At the r²SCAN+rVV10 level, the reaction Ga-O + H2 → Ga-H + H-O of one molecule with one Ga-O bond in Ga₂O₃ (amorphous) (at one 1.84 Å bond picked as typical, with the attacked Ga bonded to 5 O, and the leaving O to 3 Ga at angles of 99° and 129° to the bond, at the transition state) (remark: a learned potential made the glass; other bonds change too; reducing the cations instead may be far more favourable; the attacked bond doesn't fully break) shows a Bader charge on the attacked Ga atom of 1.88 e, an AIM charge on the departing oxygen atom of -1.24 e, a q_Bader(attacking H of the molecule) of -0.34 e and a Bader effective charge of the H atom that undergoes transfer of 0.35 e.